(2×1) reconstruction of clean Si(001), band of the As-H stretch of AsH2 bonded to Si (the lower in wavenumber of 2 such; one mode per cell) at the reacting site after the step AsH3(g) → AsH2* + H* (at neighbouring atoms of two dimers in one row (bare Si and bare Ge)), 2.4 nm² surface cell
functional: PBEsol
remark: not checked against measurements; the product may have lower forms
absolute IR intensity A per cell (E-field perpendicular to the surface): 4.8 km/mol

OH-terminated amorphous SiO₂ (4.1 OH nm⁻²), band of the antisymmetric C-H stretch of CH2 bonded to two C (mixed with the antisymmetric C-H stretch of CH2 bonded to C and Si; one mode per cell) at the reacting site after the step O-H* + Si(nPr)Cl3 → O-Si(nPr)Cl2* + HCl, 1.5 nm² surface cell
functional: rev-vdW-DF2
remark: not checked against measurements; one small patch, and a learned potential made the glass; the product may have lower forms
absolute IR intensity A per cell (E-field perpendicular to the surface): 3.7 km/mol